At the r2SCAN+rVV10 on r2SCAN geometries level, Mo_i in amorphous GeO$_2$ (Fermi level at the middle of the band gap) (remark: not checked against measurements; a learned potential made the glass; a higher charge may be more stable) shows a stable charge state q of 1 e. According to HSE06 on r2SCAN geometries, Pb dopant at an Si lattice site, 1/2⟨110⟩{001} Lomer edge dislocation, in cubic Si (Fd$\bar{3}$m) (Burgers vector 1/2⟨110⟩, line along ⟨110⟩, glide plane (001), core structure: 5/7 ring, one defect per 15.4 Å of line) (remark: not checked against measurements; the crystal between the cell's cores is strongly sheared) has a thermodynamically stable defect charge state at the core, midgap Fermi level of 0.00 e and a most stable charge state in the bulk with the Fermi level at mid-gap of 0.00 e. According to HSE06 on r2SCAN geometries, As-site Bi at the 90° Ga-core Shockley partial in cubic GaAs (F$\bar{4}$3m) (Burgers vector 1/6⟨112⟩, line along ⟨110⟩, glide plane (111), core structure: glide set, with the double-period reconstruction, one defect per 16.0 Å of line) (remark: not checked against measurements) has a thermodynamically stable defect charge state at the core, midgap Fermi level of 0.00 e, a most stable charge state in the bulk with the Fermi level at mid-gap of 0.00 e and a charge transition level ε(+2/0) at the dislocation core, relative to the bulk VBM of 0.55 eV. According to HSE06 on r2SCAN geometries, Na_i in amorphous La$_2$O$_3$ (Fermi level at the middle of the band gap) (remark: not checked against measurements; a learned potential made the glass) has a stable charge state q of 1 e.